DFT results

melt-quenched amorphous InGaZnO₄ (quench rate 270 K/ps), O atom (bonded to 1 In, 1 Ga and 2 Zn; 2.81 Å from the defect) at an O vacancy holding one H (charge +1; as H on metal; the missing O was bonded to 1 In, 1 Ga and 2 Zn; nearest metals Ga at 1.9 Å, Zn at 2.0 Å, In at 2.1 Å, Zn at 2.6 Å and Ga at 3.5 Å); r2SCAN meta-GGA (remark: such values missed their lab check; a learned potential made the glass); ¹⁷O quadrupolar coupling constant C_Q: -3.17 MHz; asymmetry parameter η of the electric field gradient tensor: 0.57
aqueous cleavage of the Si-O bond of Si(OH)3-OAl(OH)3⁻ (a cluster model of a silicate of Al) by H3PO4, 3 additional explicit water molecules, 1 M etchant, associative mechanism; LC-ωPBE-D3(BJ)/SMD//B3LYP-D4 (remark: this method missed its lab check; the metal has fewer neighbors than in many solids, so may react far more easily than its film; the metal may hold too few waters; forms with a further bridge, which can be much lower, were left out); Gibbs free energy of activation ΔG‡ at 25 °C for the greatest climb from the reactants or any previously reached minimum: 74.3 kJ mol⁻¹; base-10 logarithm of the per-bond Eyring rate in s⁻¹ at 25 °C and an etchant concentration of 1 mol L⁻¹: -0.2
polar orthorhombic (Pca21) ZrO2 with Sr on 3.12% of the cation sites and Mo on 3.12% of the cation sites, stress-free, one quasi-random Zr30SrMoO64 cell; r2SCAN+rVV10 (remark: not checked against measurements); theoretical E_gap (counting any defect levels): 2.1 eV
a free-standing (101) film of 12 cation layers cut from polar orthorhombic (Pca21) HfO2, polar axis c, with 3 H2O taken up on each face and 1 × (H⁺ taken off on the positive face and H⁺ added on the negative face) per 36 Å² cell; one-shot HSE06 on r2SCAN+rVV10 orbitals and geometries (remark: not checked against measurements; some molecules are loosely bound and turn easily; sensitive to the arrangement of H); shift in bulk-based ionization potential from the bare-slab value (averaged over both surfaces): -0.36 eV
bare Mo(110), MoO2Cl2 adsorbed on a full inhibitor layer of acetic acid (bound by AcOH → C2H3O* + O* + ½ H2; 3.9 per nm²), 1.54 nm² cell, gas at 10 Pa; transition-state theory on optB88-vdW//r2SCAN+rVV10 (remark: not checked against measurements; with estimated vibrations); log10(θ) at adsorption-desorption equilibrium for the intact molecule, 400 °C, reactions ignored: -0.8
5-cation-layer free-standing (111) slab of cubic P4̄3m ZrO₂, at -3% biaxial strain, bare, held to its symmetry; r2SCAN+rVV10 (remark: not checked against measurements; keeps its phase only while its symmetry is held); average bond length in cation layer 1 from the positive polar surface: 2.176 Å; average bond length in cation layer 2 from the positive polar surface: 2.160 Å; average bond length in cation layer 3 from the positive polar surface: 2.164 Å; average bond length in cation layer 4 from the positive polar surface: 2.163 Å; average bond length in cation layer 5 from the positive polar surface: 2.169 Å
the gas-phase dissociative ionization e⁻ + In(C5Me5) → In⁺ + C5Me5 + 2 e⁻; r2SCAN-D4//ωB97X-D3(BJ) (remark: not checked against measurements); thermodynamic threshold energy at 0 K: 8.64 eV
sinoite (Si₂N₂O), pair made of an oxygen vacancy and a silicon vacancy, charge -2, atom: N with 2 Si at 1.62 Å, 1.9 Å from the defect; PBEsol ΔSCF on r2SCAN geometries (remark: such values missed their lab check); N 1s core-level shift (CLS) referenced to the ideal bulk crystal: -4.00 eV
(111) face of silicon with all top-layer atoms singly terminated by CH₃, etch step (*Si)3Si(CH3) + H2O(g) + H2O(g) → (*Si)3Si(OH) + CH4(g) + H2O(g) (H2O replacing CH3, with a second H2O as the proton's relay), 1.15 nm² supercell; HSE06-D3(BJ)//r2SCAN+rVV10 (remark: not checked against measurements); ΔE_ads of the co-adsorbed reactant pair (negative if favorable): -0.45 eV; ΣE(isolated products) − ΣE(isolated reactants): -0.80 eV; adsorbed product complex energy with respect to the isolated reactants: -1.19 eV; energy change on desorption of both gaseous product molecules: 0.38 eV
sapphire (Al₂O₃), lanthanum-for-aluminum substitution, charge +2, spin 1, about C1 symmetry, nucleus: La with 10 O at 2.13 to 3.02 Å, part of the defect, 4.14 Å from the atom with the most spin; r2SCAN on HSE06 geometries (remark: the isotropic part lacks core polarization); A_iso(¹³⁹La): 63.8 MHz; ¹³⁹La dipolar hyperfine term A_dip (A∥ = A_iso + 2A_dip): 21.9 MHz
HfO2 on GaN(0001), Ga atom (bonded to 4 N at 1.93 to 2.02 Å; 1.6 Å into the GaN from the interface at the N face (000-1) of GaN) in a stack; HSE06 ΔSCF (remark: atoms' shifts narrowly missed their lab check; one small model of the interface); Ga 2p binding energy shift relative to the average inside the GaN layer: -0.03 eV
a-GaZnO (Ga:Zn = 5:1), O atom (of a hydroxyl; neighbours Ga at 1.82 Å (which has 4 O), Ga at 1.97 Å (6 O); H at 0.979 Å; 0.98 Å from the defect) at interstitial H (charge +1; as a hydroxyl; nearest metals Ga at 2.3 Å, Ga at 2.4 Å, Ga at 2.5 Å, Ga at 2.5 Å and Ga at 3.1 Å); LAK on r2SCAN geometries (remark: such values missed their lab check; a learned potential made the glass); ¹⁷O quadrupolar coupling constant C_Q: -6.19 MHz; asymmetry parameter η of the electric field gradient tensor: 0.64
CH₂C(CH₂)NCHC* → CH₂C(CH₂)N* + CHC* on Ni-terminated δ-Ni₂Si(100) (b < a < c); optB88-vdW//rev-vdW-DF2 (remark: the same calculation in rev-vdW-DF2 missed its lab check; the surface itself rearranges); intrinsic activation energy of the surface step, from the adsorbed reactant: 1.34 eV
a-InGaO (In:Ga = 1:5), H atom (neighbours Ga at 2.06 Å (which has 4 O); nearest O at 2.21 and 2.46 Å; H at 2.20 Å) with the most spin in its sphere at an O vacancy holding two H (charge +1; as two H on metals; the missing O was bonded to 1 In and 3 Ga; nearest metals Ga at 2.1 Å, Ga at 2.3 Å, In at 2.3 Å, Ga at 2.9 Å and In at 3.6 Å); HSE06 on r2SCAN geometries (remark: a learned potential made the glass; the structure isn't a minimum in HSE06; this form is never the stable one in HSE06); site-projected s spin magnetisation (PAW sphere): 0.319 electrons
zinc-blende InP (space group F4̄3m), gold-for-indium substitution, total magnetic moment 2 μB for q = 0 and 1 μB for q = -1; HSE06 hybrid DFT (remark: the spin is unsure; such energies were too low in their lab check); vertical transition energy for radiative electron capture, initial charge state 0: 0.74 eV; vertical photoionization energy for electron emission from charge state -1: 1.02 eV; Eem for hole capture at q = -1 (vertical, if radiative): 0.33 eV; E_opt (vertical), hole photoionization to the valence band from charge 0: 0.61 eV
gas-phase formation of SiH₂ClN(CH₃)₂ and H₂ from SiH₃N(CH₃)₂ and HCl by protonolysis; PBE0-D3(BJ)//ωB97X-D3(BJ); heat of reaction ΔH at 298 K: -100.8 kJ mol⁻¹
unmodified ruthenium (0001), ordered monolayer of the thiol C6H6S (R-SH → RS* + ½ H2, R = phenyl), 3.17 molecules per square nanometre, with 1 in the computational cell; rev-vdW-DF2 (remark: this kind of calculation missed its lab check; such changes were mostly too negative); work-function modification Δϕ due to the coating: -1.72 eV
wurtzite GaN, lithium-for-gallium substitution; HSE06 hybrid DFT (remark: the host's gap may be too narrow); (1-/2-) double acceptor level above the valence band: 1.07 eV; (1-/2-) double acceptor level below the conduction band: 2.14 eV
(CH₃)₂NNH₂(a) → N(CH₃)₂(a) + NH₂(a) on the tungsten (110) surface; RPBE//rev-vdW-DF2 (remark: not checked against measurements); energy of reaction with all species adsorbed separately: -2.28 eV
gas-phase dissociation TaEtCl4 → TaEtCl3 + Cl; r2SCAN-D4//ωB97X-D3(BJ) (remark: not checked against measurements); bond dissociation energy at 0 K: 3.98 eV
methylated amorphous SiO2 (a model of SiOCH), with 2.8 Si-CH3 and 1.4 OH per nm², tricarbonyl(trimethylenemethane)ruthenium adsorbed on a full inhibitor layer of HCOOH (bound by HCOOH + OH* → CHO2* + H2O; 1.4 per nm²), 1.45 nm² cell; rev-vdW-DF2//r2SCAN+rVV10 (remark: not checked against measurements; one patch of a glass that a learned potential made; the slab may have a lower form); molecular adsorption energy (negative if bound): -0.42 eV
gas-phase reaction SiMe3(OSiH3) → SiMe3 + OSiH3; ωB97M(2)//PBE0-D3(BJ) (remark: not checked against measurements); BDE_298: 573.5 kJ mol⁻¹
a-In-Ga-Zn-O (In:Ga:Zn = 10:1:1) containing an H_i defect, 177-atom cell, configuration 3, Fermi energy at the conduction band edge, ½H₂ reference; DD-PBE0 (remark: a learned potential made the glass; the activation energy is too high, to judge by measurements); combined formation (lowest) and long-range migration energy, E_f + Eb, in the +1 charge state: 0.01 eV
gas-phase reaction Se(OiPr)2 + NH3 → Se(NH2)(OiPr) + iPrOH; ωB97M(2)//PBE0-D3(BJ) (remark: not checked against measurements); heat of reaction at 298 K (ΔH, negative if exothermic): 3.0 kJ mol⁻¹